Calculated properties

SrAg5In (I-4m2) by r2SCAN+D4 -> volume 21 Å³ per atom
tetragonal La4HfAs5 (I4, tetragonal) by r²SCAN -> volume 27 Å³ per atom
SnP2O6F2 (P-3) by rev-vdW-DF2 -> volume 13 Å³ per atom
monoclinic Ga8Al3 (C2/m, monoclinic) by PET-OMAD-S (machine-learned potential) (remark: doubtful: it relaxed to a cell whose proportions differ from the given one's by over 8%) -> volume 17 Å³ per atom
tetragonal Al5As4P (I-4, tetragonal) by PBEsol -> volume 22 Å³ per atom
monoclinic Y2Hf2N3 (C2/m, monoclinic) by r²SCAN -> volume 15 Å³ per atom
MgHgTe2 (Pmn21) by r²SCAN -> volume 35 Å³ per atom
Y3Si (Pnma) by r²SCAN -> volume 28 Å³ per atom